Within LDA, a (11-20)-oriented hexagonal PbFCl surface (P6₃/mmc, hexagonal) (film thickness 6.4 Å) (remark: doubtful: it includes the strain energy of another functional's geometry) is found to have a surface energy γ of 0.61 J/m².